DFT results

The (11-20) surface of Ag2CuAl in P3m1 (5.7 Å film) was studied in PET-OMat-S (machine-learned potential), where its surface energy per unit area equals 0.97 J m⁻².
Within MACE-MPA-0 (machine-learned potential), the WMo (001) surface in P2<sub>1</sub>/m, #11 (15.6 Å thick) is found to have a surface energy per unit area of 3.20 J m⁻².
the Pb<sub>3</sub>C<sub>2</sub>Ge (11-20) surface in P3m1, #156 (8.0 Å thick) was studied in PET-OMat-S (machine-learned potential), where its surface energy per unit area equals 0.48 J m⁻².
Within PW91, the (110) surface of LaNiSi in I41md (4.4 Å film) (remark: doubtful: it includes the strain energy of another functional's geometry) is found to have a surface energy per unit area of 1.27 J m⁻².
the NiCuAl<sub>2</sub> (110) surface in P4/mmm, #123 (4.1 Å thick) was studied in GGA-PBE (remark: doubtful: it includes the strain energy of another functional's geometry), where its surface energy per unit area equals 1.28 J m⁻².
the TiVO<sub>4</sub> (100) surface in Cmmm, #65 (9.7 Å thick) was studied in MACE-MPA-0 (machine-learned potential), where its surface energy per unit area equals 0.48 J m⁻².
The (001) surface of Mn2AlSb in P21 (14.8 Å film) was studied in GGA-PBE, where its surface energy per unit area equals 1.00 J m⁻².
Within PET-OMat-S (machine-learned potential), the Fe<sub>2</sub>CoNi (110) surface in Pmmm, #47 (4.1 Å thick) is found to have a surface energy per unit area of 2.05 J m⁻².
Within r2SCAN+D3(BJ), the InAlPSb (11-20) surface in R3m, #160 (8.5 Å thick) (remark: doubtful: it includes the strain energy of another functional's geometry) is found to have a surface energy per unit area of 0.75 J m⁻².
the hexagonal Laves phase TiFe<sub>2</sub> (10-10) surface (11.9 Å thick) was studied in MACE-MPA-0 (machine-learned potential), where its surface energy per unit area equals 2.59 J m⁻².
The (110) surface of zinc-blende HgSe in F-43m (6.7 Å film) was studied in Stillinger-Weber (force field), where its surface energy per unit area equals 0.53 J m⁻².
Within PET-MAD-S 1.6 (machine-learned potential), the NbW (010) surface in Cmmm, #65 (13.5 Å thick) is found to have a surface energy per unit area of 2.79 J m⁻².
the WTiC<sub>2</sub> (11-20) surface in P-6m2, #187 (3.6 Å thick) was studied in GGA-PBEsol, where its surface energy per unit area equals 2.27 J m⁻².
Within GGA-PBE, the (010) surface of TiNbSi4 in P21/m (7.1 Å film) (remark: doubtful: it includes the strain energy of another functional's geometry) is found to have a surface energy per unit area of 1.47 J m⁻².
Within MACE-MPA-0 (machine-learned potential), the CaF2-type NiSi<sub>2</sub> (111) surface (6.2 Å thick) is found to have a surface energy per unit area of 1.11 J m⁻².
Within GGA-PBE, the CaCo<sub>2</sub>Ge<sub>2</sub> (101) surface in I4/mmm, #139 (7.4 Å thick) is found to have a surface energy per unit area of 1.41 J m⁻².
Within PET-OMat-S (machine-learned potential), the Cs<sub>2</sub>TiCl<sub>3</sub>Br<sub>3</sub> (11-20) surface in R3m, #160 (3.7 Å thick) is found to have a surface energy per unit area of 0.08 J m⁻².
the B<sub>2</sub>NP (11-20) surface in R3m, #160 (8.7 Å thick) was studied in GGA-PBEsol, where its surface energy per unit area equals 0.64 J m⁻².
Within LDA, the InAlAsSb (11-20) surface in R3m, #160 (5.8 Å thick) (remark: doubtful: it includes the strain energy of another functional's geometry) is found to have a surface energy per unit area of 0.65 J m⁻².
Within GGA-PBE, the (001) surface of rock-salt NaBr in Fm-3m (11.8 Å film) (remark: doubtful: it includes the strain energy of another functional's geometry) is found to have a surface energy per unit area of 0.11 J m⁻². When it is measured, the surface energy is 0.178 J/m² ((001) face, extrapolated to 0 K, cleavage or contact angle).
the RuRh (11-20) surface in R-3m, #166 (6.7 Å thick) was studied in GGA-PBE, where its surface energy per unit area equals 2.76 J m⁻².
Within MACE-MPA-0 (machine-learned potential), the RhPd<sub>2</sub> (100) surface in C2/m, #12 (13.5 Å thick) is found to have a surface energy per unit area of 1.69 J m⁻².
Within SevenNet-0 (machine-learned potential), the (100) surface of In2GaP3 in I-4m2 (6.1 Å film) is found to have a surface energy per unit area of 0.57 J m⁻².
The (100) surface of WMoSi4 in C2/m (11.8 Å film) was studied in GGA-PBEsol (remark: doubtful: it includes the strain energy of another functional's geometry), where its surface energy per unit area equals 2.71 J m⁻².